crystal  space group  system  functional  remark  computed band gap [eV]  measured
As2Mo  Cmc21, orthorhombic  -  HSE  -  0.0  As2Mo (C2/m): band gap 0 eV (a metal, no gap)
Cr2As  Fm-3m  -  HSE  not the ground state  0.0  -
Li4MnTe4  I-42m, tetragonal  -  HSE  -  0.0  -
RbSmO2  R-3m  -0.75% uniaxial strain along [0001]  HSE  -  0.0  -
CdSe5Sn4  I4/m, tetragonal  biaxial ε∥ = +1.5%, (001) plane  rMS-RPBEl  doubtful: so small a gap may close between the k-points  0.1  -
C10H8BrN3O2  P21/m  +2% biaxial strain in the (001) plane  EV93  -  2.6  -
AlIn2PdRh2Zr3  Amm2, orthorhombic  biaxial ε∥ = -1%, (001) plane  HSE  -  0.0  -
full-Heusler Co2MnSb  -  -  PBEsol+DMFT  -  0.0  -
C5H5NTe3  P-1, triclinic  biaxial ε∥ = -1.2%, (001) plane  HISS  -  1.0  -
HfO3Zn  Amm2, orthorhombic  -  HSE  -  4.1  -
Al3AsGa4P6  R3m, rhombohedral  biaxial ε∥ = -1%, (10-10) plane  HSE  -  2.0  -
Bi2Se3  Pccn, orthorhombic  -  CAM-B3LYP  -  4.2  Bi2Se3 (tetradymite, R-3m): band gap 0.27 eV (298 K)
anticotunnite Mg2Si  -  +1.6% strain applied along the [001] axis  HSE  -  0.0  unstrained Mg2Si (antifluorite, Fm-3m): band gap 0.77 eV (0 K)
ordered Cs0.25Rb0.25K0.5CaSb  I4mm, tetragonal  -  HSE  -  2.1  -
TaNbNi2Si2  Pmn21  at 8 GPa  vdW-DF-cx  -  0.0  -
CH4N2S  Pmc21  -  PBEsol+D3  -  3.3  -